Computed values

We ran r²SCAN+rVV10 with HSE06 band edges on a Ga interstitial in InGa2As3 [Cc] (remark: further charges may be stable) and found that its (+/0) thermodynamic transition level above the valence band edge is 1.00 eV and its (+/0) thermodynamic transition level below the conduction band edge is 0.00 eV.
We ran hybrid DFT (HSE06) on a N substitutional on O in orthorhombic SrSnO3 [Pnma] (site 8d at 0.22 0.54 0.72) and found that its (+/0) thermodynamic transition level above the valence band edge is 1.29 eV, its (+/0) thermodynamic transition level below the conduction band edge is 2.24 eV, its (0/−) thermodynamic transition level above the valence band edge is 2.35 eV and its (0/−) thermodynamic transition level below the conduction band edge is 1.18 eV.